DFT results

r²SCAN+rVV10 gives (001)-oriented polar orthorhombic Hf₀.₅Zr₀.₅O₂ (space group Pca2_1) between short-circuited (110)-oriented molybdenum electrodes (8 cation planes thick, ordered alloy, bcc Mo strained to fit the film, abrupt single-domain model, polarization counted from cubic fluorite, with Zr in place of all the outermost cations at its top interface, at the bottom electrode) (remark: this method missed its lab check; includes any change in the interface's bonding) a ferroelectric modulation of the electron barrier height (polarisation away from minus towards the electrode) of 0.17 eV and an effective interfacial screening length of 0.013 Å.

PBEsol on r²SCAN+rVV10 geometries predicts that a short-circuited metal-insulator-metal stack (metal: Pt(111), insulator: wurtzite Al₀.₆₇Sc₀.₃₃N(0001)) (8 cation planes thick, ordered alloy with zigzag chains of the rarer cation, fcc Pt strained to fit the film, abrupt single-domain model, with Mo in place of the metal of the electrode's first plane at its top interface, at the bottom electrode) (remark: the same calculation in r2SCAN+rVV10 missed its lab check; an electrode reconstructed; includes any change in the interface's bonding) has a ferroelectric modulation of the electron barrier height (polarisation away from minus towards the electrode) of -0.45 eV.

RPBE on r²SCAN+rVV10 geometries gives a short-circuited metal-insulator-metal stack (metal: Mo(110), insulator: wurtzite Al₀.₆₇Sc₀.₃₃N(0001)) (8 cation planes thick, ordered alloy with zigzag chains of the rarer cation, bcc Mo strained to fit the film, abrupt single-domain model, with Ta in place of the metal of the electrode's first plane at its top interface, at the bottom electrode) (remark: the same calculation in r2SCAN+rVV10 missed its lab check; includes any change in the interface's bonding) a ferroelectric modulation of the electron barrier height (polarisation away from minus towards the electrode) of -0.40 eV.

r²SCAN+rVV10 gives a shorted capacitor of polar (Pca21) HfO2 (001) between Ti-ended TiN(111) electrodes (8 cation planes thick, rock-salt TiN strained to fit the film, abrupt single-domain model, polarization counted from cubic fluorite, with 1/2 O removed and 1/2 N added for each outermost cation at its top interface, at the top electrode) (remark: this method missed its lab check; a band edge is near the Fermi level in r2SCAN+rVV10, so carriers may spill into the film; electrons in the film probably pin an interface's barrier; includes any change in the interface's bonding) a ferroelectric modulation of the electron barrier height (polarisation away from minus towards the electrode) of 1.28 eV.